Calculations on H2F3⁻-induced Si–O scission of Si(NH2)3-OSiH3 (SiON cluster model) in water (3 additional explicit H₂O, etchant at 1 mol L⁻¹, alternative pathway (associative) rather than the lowest found) with ωB97M-V/C-PCM//B3LYP-D4 (remark: this method missed its lab check) yield a Gibbs energy barrier at 25 °C (largest rise from the reactants or any minimum reached first) of 81.5 kJ/mol.
With LC-ωPBE-D3(BJ)/SMD//B3LYP-D4, we obtain for Si-Si bond oxidation by H2O2 in water (silicon cluster model Si(SiH3)F2-SiH3) (6 extra explicit H2O, [etchant] = 1 M, multistep oxidation pathway) (remark: this method missed its lab check) a Gibbs energy barrier at 25 °C (largest rise from the reactants or any minimum reached first) of 85.0 kJ/mol and a log10 of the Eyring rate per bond in s⁻¹ (25 °C, 1 mol/L of etchant) of -2.1.